Sr2U(SeH)Se4 in Cmc21
functional: r2SCAN+rVV10
U-site μ$_{spin}$ magnitude (incl. SOC): 1.18 μ_B

PbMgNiO$_{4}$ in Imma, #74
functional: r2SCAN+U
Ni-site μ$_{spin}$ magnitude (incl. SOC): 1.70 μ_B

Mn2Co2NiIrGa2 in P-4m2
functional: DFT (r2SCAN)
Mn-site μ$_{spin}$ magnitude (incl. SOC): 3.35 μ_B
Co-site μ$_{spin}$ magnitude (incl. SOC): 1.28 μ_B
Ni-site μ$_{spin}$ magnitude (incl. SOC): 0.54 μ_B
net μ$_{spin}$ (SOC): 9.36 μB per formula unit

orthorhombic IrF$_{6}$
functional: r2SCAN+rVV10
Ir-site μ$_{spin}$ magnitude (incl. SOC): 1.15 μ_B
F-site μ$_{spin}$ magnitude (incl. SOC): 0.18 μ_B

Rb3CePa2Te6 in C2/m
functional: r2SCAN+rVV10
Ce-site μ$_{spin}$ magnitude (incl. SOC): 1.21 μ_B
Pa-site μ$_{spin}$ magnitude (incl. SOC): 1.34 μ_B
net μ$_{spin}$ (SOC): 4.74 μB per formula unit

Rb3CuHg2F9 in C2/m
functional: DFT (r2SCAN)
Cu-site μ$_{spin}$ magnitude (incl. SOC): 0.75 μ_B

Fr2KZnF6 in Fm-3m
functional: DFT (r2SCAN)
Zn-site μ$_{spin}$ magnitude (incl. SOC): 0.27 μ_B
net μ$_{spin}$ (SOC): 1.00 μB per formula unit

NiRh6Pt5 in Immm
functional: DFT (r2SCAN)
Ni-site μ$_{spin}$ magnitude (incl. SOC): 1.10 μ_B
Rh-site μ$_{spin}$ magnitude (incl. SOC): 0.39 μ_B
Pt-site μ$_{spin}$ magnitude (incl. SOC): 0.21 μ_B
net μ$_{spin}$ (SOC): 4.29 μB per formula unit

CrAu6Al2 in Fmmm
functional: DFT (r2SCAN)
Cr-site μ$_{spin}$ magnitude (incl. SOC): 3.53 μ_B

Tl3Mn2UTe6 in C2/m
functional: r2SCAN+rVV10
Mn-site μ$_{spin}$ magnitude (incl. SOC): 4.42 μ_B
U-site μ$_{spin}$ magnitude (incl. SOC): 1.83 μ_B

CeAc$_{2}$CoO$_{6}$ in P2$_{1}$/c, #14
functional: r2SCAN+U
Co-site μ$_{spin}$ magnitude (incl. SOC): 2.63 μ_B

U$_{4}$P$_{3}$Se in Pmmm, #47
functional: DFT (r2SCAN)
U-site μ$_{spin}$ magnitude (incl. SOC): 2.07 μ_B